Mo(110) (clean surface), reaction InMe3 → InMe2* + Me* (InMe3 = trimethylindium) at a full inhibitor layer of aniline (bound by aniline → C6H6N* + ½ H2; 2.6 per nm²), in-plane cell area 1.54 nm², pressure of the gas 10 Pa | transition-state theory on rev-vdW-DF2//r2SCAN+rVV10 (remark: not checked against measurements; an unconfirmed saddle; its electronic state is in doubt; the product can fall back, so it assumes a further step that takes 1 s; with estimated vibrations) | log10 of the net rate per site in s⁻¹ at 150 °C, for this reaction in the absence of competing ones -28.8 | log10 of the net rate per site in s⁻¹ at 250 °C, for this reaction in the absence of competing ones -26.1 | log10 of the net rate per site in s⁻¹ at 350 °C, for this reaction in the absence of competing ones -24.3
Ge dangling bond (backed by two Si and one Ge) with added H near the interface of SiO2 on relaxed Si0.5Ge0.5(001), in the Si0.5Ge0.5, 0.9 Å away from interface 1 | r2SCAN meta-GGA (remark: one site in one model; shallow levels aren't counted; a lower structure may be missing) | sole stable charge state within the Si0.5Ge0.5 band gap 0.00 e
H-terminated Si(111), reaction Si2H6(g) + H* → SiH3* + SiH4(g) (exchange with a surface group; the molecule's Si atom gives one of its own H atoms to the leaving group, and takes the surface's) at a surface Si atom, surface cell area 1.15 nm² | transition-state theory on HSE06-D3(BJ)//r2SCAN+rVV10 (remark: not checked against measurements; a higher saddle may lie on the way) | log10(k/s⁻¹) from the adsorbed state at 800 °C 3.9
oxidation of the Ge–H bond in GeF3-H by HO2⁻ in water, stepwise oxidative pathway, 1 M etchant, 3 added explicit waters | ωB97M-V/SMD//B3LYP-D4 (remark: this method missed its lab check; no saddle was found, so a constrained structure stands in for it) | electronic energy of the first transition state (Ge-O bond formation) relative to the separated reactants -12.3 kJ/mol
hydroxylated monoclinic ZrO2(-111) facet bearing 4.5 bridging OH groups per square nanometer, (dimethylamino)trimethylsilane adsorbed, 1.33 nm² surface unit cell | optB88-vdW//r2SCAN+rVV10 (remark: not checked against measurements; includes a rearrangement of the surface) | energy of molecular adsorption, with negative values meaning bound -1.16 eV
anatase TiO2, (001) film at 0% biaxial strain, space group I41/amd, the ideal anatase cell's axes a ≤ b | DFT-LDA (remark: not checked against measurements) | a 3.742 Å | cell parameter along the b axis 3.742 Å | length of lattice vector c 9.461 Å | volume per f.u. 33.13 Å³
surface reaction MoF5(a) → MoF4(a) + F(a) on the Si termination of hexagonal MoSi2(10-11) | harmonic transition-state theory on RPBE//rev-vdW-DF2 (remark: the surface itself rearranges; it probably has a faster way to split; further bonds break past the saddle) | log10 k_fwd (s⁻¹) at 200 °C 11.8 | log10 k_fwd (s⁻¹) at 300 °C 12.0 | log10 k_fwd (s⁻¹) at 400 °C 12.1 | log10 of the reverse reaction rate per site in s⁻¹ at unit coverages and 300 °C 6.8 | log₁₀ of the surface reaction probability per collision from the gas phase at 300 °C -0.1
vapor-phase oxidative addition (OA) step PtCl2(CO)2 + HCl → PtHCl3(CO)2 | CCSD(T)//ωB97X-D3(BJ) (remark: the same calculation in ωB97M-V missed its lab check on activation energies; its basis overbinds saddles with such heavy atoms, so the barrier is probably too low) | enthalpy of activation at 298 K (singlet pathway, from separated reactants) 202.3 kJ/mol
β-SiC, Er incorporated on the Si sublattice (ErSi) | DD-RSH-CAM | shortest Er–C separation, defect charge +1 2.20 Å | Er displacement from the ideal lattice site, charge state +1 0.18 Å | shortest Er–C separation, defect charge 0 2.20 Å | Er displacement from the ideal lattice site, charge state 0 0.17 Å | shortest Er–C separation, defect charge -1 2.20 Å | Er displacement from the ideal lattice site, charge state -1 0.01 Å
an isolated pair of neutral V and Te atoms, lowest electronic state found, positive if the Te end is positive | scalar-relativistic r2SCAN | electric dipole moment at an internuclear distance of 2.2 Å -4.86 D
InGaZnO4 (amorphous, low density, 5.53 g/cm³), Ga atom (bonded to 4 O; 3.81 Å from the defect) at an O vacancy (charge 0; the missing O was bonded to 1 In, 1 Ga and 1 Zn; nearest metals Zn at 1.4 Å, Ga at 1.7 Å, In at 1.9 Å, Zn at 2.8 Å and Zn at 3.4 Å) | HSE06 on r2SCAN geometries (remark: such values missed their lab check; a learned potential made the glass) | quadrupole interaction constant C_Q of the ⁷¹Ga nucleus 20.1 MHz
bare ruthenium (0001) substrate, band of the skeletal bend at N bonded to two C and two Ru (mixed with the antisymmetric Ru-N stretch of N bonded to two C and two Ru; one mode per cell) at the reacting site after the step Hf(NMe2)4 → Hf(NMe2)3* + NMe2*, 1.0 nm² supercell | r2SCAN+rVV10 (remark: such values missed their lab check in r2SCAN+rVV10; the product may have lower forms) | vibrational frequency in the harmonic approximation 409 1/cm | harmonic band position after H → D exchange 361 1/cm
(100) facet of HfF4, ligand transfer F* + Si(CH3)4 → CH3* + SiF(CH3)3, which hands CH3 to a top Hf atom (originally bonded to 6 F), surface unit cell of 1.52 nm² | transition-state theory on HSE06-D3(BJ)//r2SCAN+rVV10 (remark: r2SCAN+rVV10 missed its lab check on barriers) | log10(k/s⁻¹) from the adsorbed state at 150 °C -5.7 | log10(k/s⁻¹) from the adsorbed state at 250 °C -2.4 | log10(k/s⁻¹) from the adsorbed state at 350 °C -0.1
HF-induced Si–Si bond scission in the silicon model cluster Si(SiH3)(OH)2–SiH3 in the aqueous phase, 3 additional explicit H₂O, etchant at 1 mol L⁻¹, associative reaction path | DLPNO-CCSD(T)/CBS//B3LYP-D4 plus ωB97M-V/SMD solvation (remark: this method missed its lab check) | ΔG‡(25 °C, largest rise from reactants or any earlier minimum) 82.8 kJ/mol | log10 of the pseudo-first-order Eyring rate constant per bond in s⁻¹ at 25 °C and 1 mol/L etchant -1.7
initially bare diamond(100), with symmetric dimers (2×1), after adsorbing 7.9 F per nm², 1.01 nm² cell | r2SCAN+rVV10 (remark: r2SCAN+rVV10's magnetism here may be an artefact) | number of back bonds broken in the simulation cell 0.0
electron-induced dipolar dissociation (DD) of an isolated Ga(AsH3) molecule into [AsH3]⁺ and Ga⁻ | B2GP-PLYP-D3(BJ)//ωB97X-D3(BJ) (remark: not checked against measurements; an atom's spin-orbit lowering may be too small) | thermochemical reaction threshold ΔE(0 K) 9.69 eV
an isolated pair of neutral K and Pb atoms, lowest electronic state found, relative to the separate atoms | scalar-relativistic ωB97M-V (remark: not checked against measurements) | V(r = 0.7 Å) 737.0 eV | V(r = 0.8 Å) 450.9 eV | V(r = 0.9 Å) 287.6 eV
aqueous [GaCl(OH)(H2O)4]⁺, octahedral, singlet | B3LYP-D4/C-PCM with 12 explicit outer waters | mean Ga–Cl bond distance 2.327 Å | average Ga–O(hydroxide) bond length 1.928 Å | mean Ga–O(H2O) bond length 2.055 Å | number of solute–H···OH₂ hydrogen bonds to the outer waters 8 | hydrogen-bond number NHB (donor: outer waters, acceptor: solute) 4
gas-phase dissociative electron attachment e⁻ + Ru(allyl)2 → Ru(allyl) + allyl⁻ | ωB97M-V//ωB97X-D3(BJ) (remark: not checked against measurements; a ground state's spin is unsure) | thermochemical reaction threshold ΔE(0 K) 2.57 eV
amorphous SiOCN with 11% H (modelled as Si40O40N18C10H14), reaction Si-N + HCl → Si-Cl + H-N of one molecule with one Si-N bond, at one 1.75 Å bond picked for a low product, with the attacked Si bonded to 2 O and 2 N, and the leaving N to 3 Si at angles of 125° and 126° to the bond | PBE0-D3(BJ) on r2SCAN+rVV10 geometries (remark: the glass is a bond-switching model) | calculated HOMO–LUMO gap at Γ of the initial molecule-free cell 6.04 eV | calculated Γ-point electronic gap of the cell in the initial state (molecule in place, not yet reacted) 6.04 eV | calculated product-state energy gap of the cell at the Gamma point 6.07 eV
NO* on Al/Ir-terminated IrAl(110) | rev-vdW-DF2 (remark: this method missed its lab check) | adsorption energy E_ads (negative = bound) -2.01 eV | reaction energy to form it from the gases NH3, H2O and H2 2.21 eV
layered-hexagonal ZnO with zero layer buckling imposed, epitaxially strained to the (0001) plane of the wurtzite phase at -3% biaxial strain | r2SCAN+rVV10 | V/N_cation 21.52 Å³ | axial ratio 1.623 | in-plane film stress, averaged over the two in-plane directions (tensile > 0) -40.0 GPa
bare TiN(100), ordered monolayer of the thiol C10H5F17S (R-SH → RS* + ½ H2, R = 1H,1H,2H,2H-perfluorodecyl), 2.8 molecules per nm², 1 per cell | optB88-vdW on rev-vdW-DF2 geometries (remark: this kind of calculation missed its lab check; such changes were mostly too negative; noisy by about 0.05 eV) | work-function modification Δϕ due to the coating 1.54 eV
Sc on the Hf sublattice at the 180° domain boundary on (010) in polar orthorhombic Hf0.5Zr0.5O2 (Pca2_1, No. 29), X2^- mode changes sign across the DW, polar layers unshifted (locally Pbca), [001] layered cation ordering, q = -1, site (0, 0, 0) in the nonpolar reference cell, 1 defect/53 Å² of DW, DW motion by O shifts across the cation plane | HSE06 on r2SCAN+rVV10 geometries (remark: not checked against measurements) | intrinsic domain-wall motion barrier (no defect) for the same wall area 0.849 eV
aqueous-phase reaction CuF2(H2O)4 → CuF2(OH)(H2O)⁻ + 2 H2O + H⁺ | r2SCAN-D4/SMD//B3LYP-D4 with no outer waters and a literature proton hydration energy (remark: the same calculation in ωB97M-V/SMD missed its lab check; the method's mean absolute error on like measurements is 4.0 log units) | −log Ka at 25 °C 8.9
bare C54-TiSi2(001), etch step ClF3(g) → ClF (near the surface, with no covalent bond to it) + F (on 1 Si and 1 Ti) + F (on 1 Ti) (ClF3 breaking its Cl-F bond), 1.57 nm² cell | r2SCAN+rVV10 (remark: not checked against measurements; the surface is metastable, as it has a lower form) | reaction energy with the separated reactants as the zero of energy -7.84 eV
amorphous Al2O3 with 7.2 OH/nm², MoO2Cl2 adsorbed on a full inhibitor layer of benzenethiol (bound by PhSH + OH* → C6H5S* + H2O; 2.7 per nm²), less one molecule per cell,, 1.11 nm² surface unit cell | ωB97M-V//r2SCAN+rVV10 (remark: not checked against measurements; one patch of a glass that a learned potential made; the slab has a lower form) | energy of molecular adsorption, with negative values meaning bound -1.27 eV
gaseous Zr(NH2)(NMe2)2, name: amidobis(dimethylamido)zirconium | binary-encounter-Bethe (BEB) theory on Hartree-Fock orbitals with an ωB97M-V threshold (remark: not checked against measurements; Hartree-Fock's electronic state may differ from DFT's) | σ_ion (total, electron impact, 50 eV) 22.1 Å² | σ_ion (total, electron impact, 70 eV) 23.3 Å² | σ_ion (total, electron impact, 100 eV) 22.6 Å² | σ_ion (total, electron impact, 200 eV) 18.0 Å² | σ_ion (total, electron impact, 500 eV) 10.5 Å² | σ_ion (total, electron impact, 1000 eV) 6.39 Å²
TaC (Fm-3m), Pt incorporated on the C sublattice (PtC), chemical potentials bounded by the elemental phases or spontaneous vacancy formation, competing compounds not considered | RPBE on r2SCAN geometries (remark: not checked against measurements) | dissolution energy of Pt from bulk Pt (Ta-rich) 3.62 eV | dissolution energy of Pt from bulk Pt (C-rich) 4.03 eV
P42/nmc tetragonal HfO2, Sc on 18.8% of cation sites, compensating O vacancies on 4.69% of O sites, zero external stress, random alloy modelled by one Hf26Sc6O61 SQS | r2SCAN+rVV10 (remark: the tetragonal cell is distorted, and is tetragonal only on average; nearer to cubic than to tetragonal) | average QTAIM atomic charge of Sc 2.12 e | average QTAIM atomic charge of Hf 2.73 e | average QTAIM atomic charge of O -1.37 e
Cu (Fm-3m), Cl-H pair (Cl on Cu's site and interstitial H), 108-site supercell, 3.11 Å apart, sharing 3 host neighbours, H beside 6 Cu | r2SCAN meta-GGA | relaxation volume change ΔV_rel on pairing 0.3 Å³ | largest shift in position of any host atom 0.12 Å | Bader charge on Cl -0.61 e | shortest Cl-Cu interatomic distance 2.52 Å | off-centre shift of chlorine relative to its lattice site 0.13 Å | Bader charge on H -0.29 e
gas-phase ligand-exchange reaction Rh(CH2CHCH2)(CO)2 + AlCl3 → RhCl(CO)2 + Al(CH2CHCH2)Cl2 | ωB97M-V//ωB97X-D3(BJ) (remark: not checked against measurements) | ΔHr(T = 298 K) 163.1 kJ/mol | reaction free energy ΔG at 100 °C and 1 bar 150.0 kJ/mol | reaction free energy ΔG at 200 °C and 1 bar 146.6 kJ/mol | reaction free energy ΔG at 300 °C and 1 bar 143.3 kJ/mol | reaction free energy ΔG at 400 °C and 1 bar 139.9 kJ/mol